Calculated properties

- reactant complex of the gas-phase oxidative addition Rh(C2H4)Cp + SiH2Cl2 → RhH(SiHCl2)(C2H4)Cp, S = 0: ωB97X-D3(BJ) entropy minus the summed entropies of the isolated reactants, all at 1 bar and 298 K -171.7 J/(mol K), d(Rh–Cl) of the additional bond between the reactants 2.41 angstrom, Mayer bond index of the additional Rh–Cl bond joining the two reactants 0.43, overall charge on the first reactant's atoms by Hirshfeld (stockholder) partitioning 0.06 e
- RuClBr + Br⁻ channel of DEA to gaseous RuClBr2: PBE0-D3(BJ)//ωB97X-D3(BJ) (remark: not checked against measurements) 0 K thermochemical threshold energy -1.25 eV
- 3R-stacked bilayer MoS2 (AbA BcB), in-plane lattice strained -1% along both axes, site letters run upward, cations lowercase and anions uppercase: rev-vdW-DF2 with spin-orbit coupling (remark: not checked against measurements) K-point splitting of the top two valence bands 64 meV, difference in mean electrostatic potential at the atomic sites (upper layer minus lower) -56.9 mV
- free-standing Hf0.5Zr0.5O2 slab (parent phase: tetragonal P42/nmc, orientation: (112), cation layers: 8), hkl for a 3.6 × 3.6 × 5.2 Å cell, Hf/Zr planes alternating, 1 × (O → 2 F) per face per 37 Å²: r2SCAN+rVV10 (remark: not checked against measurements; the film left that phase as it relaxed, and what it became depends on the search) mean cation–fluorine bond length for 1-fold coordinated surface fluorine 1.91 angstrom, average net Bader charge of F with 1 cation neighbor at the surface -0.70 e, avg. bond length of surface F (CN = 2) 2.19 angstrom, average Bader charge of 2-fold coordinated surface F -0.78 e, avg. bond length of surface O (CN = 3) 2.10 angstrom, average Bader charge of 3-fold coordinated surface O -1.30 e